DFT results

Within harmonic transition-state theory on RPBE//rev-vdW-DF2, the decomposition of chemisorbed or physisorbed AlH₃ to surface-bound AlH₂ and H on Al/Ni-terminated NiAl(110) is found to have a log10 of the forward rate constant in s⁻¹ (200 °C) of 13.0, a log10 of the forward rate constant in s⁻¹ (300 °C) of 13.1, a log10 of the forward rate constant in s⁻¹ (400 °C) of 13.1, a log10 of the backward rate constant in s⁻¹ (300 °C, per site at unit coverages) of 10.6 and a log10 of the reaction probability per collision from the gas (300 °C) of 0.0.
Within B2GP-PLYP-D3(BJ)//ωB97X-D3(BJ), electron-impact cracking of GaH₂(OH) gas to GaH₂⁺ + OH + 2e⁻ (remark: not checked against measurements) is found to have a thermochemical threshold energy at 0 K of 11.57 eV.
CNH₂ adsorbed on the Ni(111) surface was studied in r²SCAN+rVV10//rev-vdW-DF2 (remark: the same calculation in rev-vdW-DF2 missed its lab check), where its formation energy (against CH4(g), NH3(g) and H2(g)) equals 1.24 eV.
The reaction O-H* + SiMe3(NC4H8) → O-SiMe3* + pyrrolidine (first ligand exchange) on OH-terminated α-cristobalite SiO₂(101), 4.9 single SiOH/nm² (surface cell area 1.63 nm²) was studied in r²SCAN+rVV10 (remark: this method missed its lab check on barriers; a higher saddle may lie on the way; a lower path may exist; includes a rearrangement after desorption), where its overall barrier (largest rise from any state to a later one, desorption included) equals 0.50 eV.
Within PBE0-D3(BJ)//ωB97X-D3(BJ), H⁻ formation from gaseous RuH(CO)₃ by electron-induced ion-pair dissociation, leaving Ru(CO)₃⁺ (remark: not checked against measurements) is found to have a thermochemical threshold energy at 0 K of 9.47 eV.
Within ωB97M-V//ωB97X-D3(BJ), the gas-phase dissociation Mg(vinyl)Cl⁺ → Mg(vinyl)⁺ + Cl (remark: not checked against measurements) is found to have a dissociation energy at 0 K of 2.57 eV.
bond cleavage in gaseous RhF(CO)₃⁻ yielding Rh(CO)₃⁻ and a neutral F atom was studied in ωB97M-V//ωB97X-D3(BJ) (remark: not checked against measurements), where its dissociation energy at 0 K equals 3.35 eV.
Within rev-vdW-DF2//r²SCAN+rVV10, Mo(CO)6 adsorbed on Si(100)-2×1:Cl, with a single Cl on every dimer atom (1.18 nm² surface unit cell) (remark: not checked against measurements) is found to have a molecular adsorption energy (negative if bound) of -0.27 eV.
The reaction Zr-O + H2O → Zr-OH + H-O of one molecule with one Zr-O bond in non-crystalline ZrO₂ (for one 2.01 Å Zr–O bond chosen for its low-energy transition state, attacked Zr coordinated by 7 O, leaving O by 2 Zr, Zr–O–Zr angle 150°) was studied in PBE0-D3(BJ) on r²SCAN+rVV10 geometries (remark: a learned potential made the glass; the molecule falls apart with next to no barrier; the attacked bond doesn't fully break), where its theoretical gap of the cell at Γ (in the product) equals 5.77 eV.
The reaction AlMe3 → C3H8Al* + H* (by C-H scission; AlMe3 = trimethylaluminium) at a full inhibitor layer of bis(dimethylamino)dimethylsilane (bound by SiMe2(NMe2)2 → SiC4H12N* + C2H6N*; 1.3 per nm²) on clean (110) facet of W (1.48 nm² surface unit cell) was studied in rev-vdW-DF2//r²SCAN+rVV10 (remark: not checked against measurements; a higher saddle may lie on the way; from a constrained structure, not a true saddle; the top may be a constrained point on the way into the layer), where its transition-state energy (relative to the separated reactants) equals 0.20 eV and its shift of the transition-state energy by the inhibitor (inhibited less uninhibited surface, each at its best site) equals 1.61 eV.
Within RPBE-D3//r²SCAN+rVV10, HF on unpassivated amorphous InGaZnO₄ (molecularly adsorbed at 0.86 per nm²) (remark: not checked against measurements; one small patch, and a learned potential made the glass; at best metastable, as a reacted form is lower in r2SCAN+rVV10) is found to have an adsorption energy (negative if bound) of -0.64 eV.
the gas-phase dissociative ionization e⁻ + SiMeF2 → SiMeF⁺ + F + 2 e⁻ was studied in CCSD(T)//ωB97X-D3(BJ) (remark: not checked against measurements), where its thermochemical threshold energy at 0 K equals 14.03 eV.
Within r2SCAN, an O atom (bonded to 2 Ga and 1 Zn; to 3 Ga and 1 Zn without the defect; 2.90 Å from the defect) at interstitial H (charge -1; as a hydroxyl; nearest metals Zn at 2.2 Å, Ga at 2.5 Å, Ga at 2.7 Å, In at 2.8 Å and Ga at 3.0 Å) in In-Ga-Zn oxide (amorphous, 1:3:2 metal atomic ratio) (remark: not checked against measurements; a learned potential made the glass; it may ionize in a larger cell; metals trap two of the electrons, and in HSE06 such forms are almost never as stable as charge +1; includes a lasting rearrangement of the glass; without the cell's charged background, about 0.2 eV higher per unit of positive charge; with the core hole its sign may differ) is found to have an initial-state O 1s binding-energy shift (relative to its element's mean in the defect-free film) of 0.51 eV and an initial-state O 1s binding-energy shift (relative to the same atom without the defect) of -0.33 eV.
wurtzite Al₀.₇₅Sc₀.₂₅N containing 2.08 at.% boron relative to total cations (zero stress, single Al₃₅Sc₁₂BN₄₈ SQS, monodomain state) was studied in LDA (remark: not checked against measurements), where its piezoelectric constant e33 equals 2.53 C/m², its piezoelectric constant e31 equals -0.79 C/m², its piezoelectric constant e15 equals -0.27 C/m² and its piezoelectric constant e31,f of a clamped film equals -2.31 C/m².
Within PBEsol, O migration along the Σ9 (221)[11̄0] symmetrical tilt grain boundary in fcc Rh (remark: the same calculation in r2SCAN missed its lab check) is found to have an activation energy including any defect formation (along [1-10]) of 0.18 eV, an activation energy including any defect formation (along [11-4]) of 1.74 eV, an activation energy in the easiest direction minus the bulk's of -1.30 eV and an activation energy in the easiest direction minus the bulk's, plus the segregation energy of -2.54 eV.
Ge on S's site in free-standing monolayer 1T-SnS2 was studied in r²SCAN+rVV10 + spin-orbit coupling (remark: such values missed their lab check), where its transition level above valence band (-1/-2) equals 2.33 eV, its transition level below conduction band (-1/-2) equals -0.38 eV and its transition level relative to the vacuum level (-1/-2) equals -4.78 eV.